- monoclinic MgAu3Zn4 (010) surface [C2/m, no. 12], 3.6 Å film: BEEF-vdW vacuum work function 4.26 eV
- tetragonal CaPbTi2O6 [P4mm, no. 99], neutral Ca antisite on the Ti site (Ca_Ti) (site 2 of 2), 40-atom cell: r²SCAN mean radial displacement of the defect's first coordination shell (positive outward) 0.210 Å, maximum host-atom displacement Δr_max 0.287 Å
- rhombohedral Sn4SbP2 (10-11) surface [R-3m, no. 166], 7.0 Å film: HSE06 vacuum work function 4.58 eV
- wurtz-kesterite Ag2ZnSiS4, substitutional In on the Zn site (In_Zn), 1 in 4: LDA (remark: doubtful: the moment doesn't fit the electron count, so bands are partly filled on this k-mesh) net μ_spin per cell 0.830 μB, max. atomic spin moment m_s 0.328 μB